Q: What does ωB97M-V/SMD//B3LYP-D4 give for the Si-Si bond rupture of SiH(OH)-Si under attack by HF (with H3O⁺) in aqueous solution, on an edge of a ten-atom cage of silicon with H caps, as on a (100) face (cluster model) (associative route in 1 M pre-associated etchant with 3 extra explicit solvent waters) (remark: this method missed its lab check)?
A: The electronic part (gas phase) of the Gibbs activation barrier at 25 °C is 154.2 kJ mol⁻¹, the continuum solvation contribution to the Gibbs energy of activation at 25 °C is -127.5 kJ mol⁻¹, the ZPE part of the Gibbs barrier (25 °C) is 14.9 kJ mol⁻¹, the ΔH‡_thermal (25 °C, excl. ZPE) is 0.9 kJ mol⁻¹ and the entropic contribution (−TΔS‡) to the Gibbs free energy of activation at 25 °C is 51.9 kJ mol⁻¹.

Task: estimate the rev-vdW-DF2 result for NH2* → NH* + H* on Si/Ti-terminated Ti5Si3(0001) (remark: not checked against measurements; the program warned about an electronic state).
Answer: ΔE_r (each adsorbed species calculated separately) -1.80 eV